DFT results

Task: estimate the PBEsol on r2SCAN geometries result for vacancy-mediated migration of silver in orthorhombic titanium disilicide (Fddd, orthorhombic) (on the Si sublattice, in a pair with one Si vacancy, cell setting with a < b < c) (remark: not checked against measurements).
Answer: Eb(solute–vacancy), with Eb > 0 for attraction 0.63 eV

Q: What does optB86b-vdW on r2SCAN geometries give for vacancy-mediated migration of nickel in tetragonal N2 Ta1 Ti1 (I4_1/amd, tetragonal) (ordered compound, not a random alloy, X_N–V_N pair (X = migrating atom)) (remark: not checked against measurements)?
A: The Eb(solute–vacancy), with Eb > 0 for attraction is 0.48 eV.

Task: estimate the DFT (r2SCAN) result for vacancy-mediated migration of titanium in cubic tantalum carbide (Fm-3m, cubic) (on the Ta sublattice, in a pair with one Ta vacancy) (remark: not checked against measurements).
Answer: Eb(solute–vacancy), with Eb > 0 for attraction -0.09 eV

Task: estimate the DFT (r2SCAN) result for vacancy-mediated migration of lithium in tetragonal molybdenum disilicide (I4/mmm, tetragonal) (on the Si sublattice, in a pair with one Si vacancy) (remark: not checked against measurements; may not be converged with the cell's size).
Answer: Eb(solute–vacancy), with Eb > 0 for attraction -0.66 eV

Q: What does DFT (r2SCAN) give for vacancy-mediated migration of palladium in cubic scandium trialuminide (Pm-3m, cubic) (on the Al sublattice, in a pair with one Al vacancy) (remark: not checked against measurements)?
A: The Eb(solute–vacancy), with Eb > 0 for attraction is -0.10 eV.

Q: What does DFT (r2SCAN) give for vacancy-mediated migration of silicon in trigonal ditantalum nitride (P-31m, trigonal) (on the Ta sublattice, in a pair with one Ta vacancy) (remark: not checked against measurements)?
A: The Eb(solute–vacancy), with Eb > 0 for attraction is 1.24 eV.

Q: What does DFT (r2SCAN) give for vacancy-mediated migration of nickel in hexagonal tungsten carbide (P-6m2, hexagonal) (on the W sublattice, in a pair with one W vacancy) (remark: not checked against measurements)?
A: The Eb(solute–vacancy), with Eb > 0 for attraction is 0.55 eV.

Q: What does RPBE on r2SCAN geometries give for vacancy-mediated migration of silver in hexagonal Al1 C1 Ti2 (P6_3/mmc, hexagonal) (on the Al sublattice, in a pair with one Al vacancy) (remark: not checked against measurements)?
A: The Eb(solute–vacancy), with Eb > 0 for attraction is 0.14 eV.